{"formula": "GeClF", "sg": "Pnma", "xc": "rVV10", "remark": "without LO-TO splitting", "highest Γ-point phonon frequency [cm^-1]": 327}
{"formula": "I2 O1 Sr2", "sg": "Ibam", "case": "(100) in-plane biaxial strain of +2%", "xc": "r2SCAN+D4", "theoretical VBM–CBM gap [eV]": 3.72}
{"formula": "N3 Nb1 Ti2", "sg": "I4/mmm", "xc": "PET-OMAD-S (machine-learned potential)", "average volume per atom [Å3/atom]": 9.7}
{"formula": "Co1 O2 Se2 Sr2 Zn1", "sg": "P3m1", "xc": "PBEsol+SOC", "remark": "not the ground state", "total magnetic moment per atom [μB per atom]": 0.37}
{"formula": "SbAlO2S", "sg": "P4mm", "xc": "HISS", "remark": "without LO-TO splitting", "highest Γ-point phonon frequency [cm^-1]": 612}
{"formula": "Al3BN2P2", "sg": "P-4m2", "xc": "DFT-LDA", "lowest zone-centre optic mode frequency (negative when imaginary) [cm^-1]": 161.6}
{"formula": "C4 Mo1 Si1 V2", "sg": "P3m1", "xc": "DFT-LDA", "average volume per atom [Å3/atom]": 11.2}
{"formula": "Lu1 Na1 S2", "sg": "R-3m", "case": "(0001)-plane biaxial strain: +3%, cell clamped out of plane", "xc": "GGA-PBEsol", "remark": "without LO-TO splitting", "highest Γ-point phonon frequency [cm^-1]": 265}
{"formula": "Pb1 S3 Se1 Sn3", "sg": "Pmmm", "xc": "PET-OMat-S (machine-learned potential)", "E_f [eV per atom]": -0.45}
{"formula": "As2 In6 P3 Sb1", "sg": "C2/m", "xc": "GAM", "density of states N(E) averaged over approximately E_F ± 0.4 eV [states/eV per atom]": 0.481}
{"formula": "Co2 Ga1 Sc3", "sg": "P4/mmm", "xc": "PET-OMat-S (machine-learned potential)", "G_Hill [GPa]": 48.39, "VRH-averaged elastic modulus E [GPa]": 124.7, "C11 [GPa]": 165.1, "C12 [GPa]": 66.75, "C13 [GPa]": 76.12, "C33 [GPa]": 122.3}
{"formula": "Au2 Cu9 Ga1", "sg": "P-3m1", "xc": "MACE-MPA-0 (machine-learned potential)", "G_Hill [GPa]": 41.54, "VRH-averaged elastic modulus E [GPa]": 112.7, "C11 [GPa]": 203.6, "C12 [GPa]": 100.7, "C13 [GPa]": 87.40, "C33 [GPa]": 214.6}
{"formula": "Pb2SeTe", "sg": "P4/nmm", "case": "+2.4% biaxial strain in the (001) plane", "xc": "GGA-PBEsol", "lowest zone-centre optic mode frequency (negative when imaginary) [cm^-1]": -50.85}
{"formula": "Pt1 Rh1", "sg": "Pmmn", "xc": "GGA-PBEsol", "E_f [eV per atom]": -0.02}
{"formula": "ordered Sc0.5In0.5N", "sg": "R3m", "xc": "GGA-PBEsol", "bulk modulus [GPa]": 142}
{"formula": "Al1 Mo1 W1", "sg": "I4mm", "xc": "r²SCAN", "theoretical VBM–CBM gap [eV]": 0.00}